Calculated properties

HSE06 gives InP₈N₁₄ (Pmm2) a formation energy of -0.4 eV atom⁻¹.
r2SCANh predicts that LiHfO(AsO4) (Pnma) has an ε_inf of 3.22, a frequency of the lowest Γ-point optical mode of -74 cm^-1 and a highest Γ-point phonon frequency including LO–TO splitting of 994 cm^-1.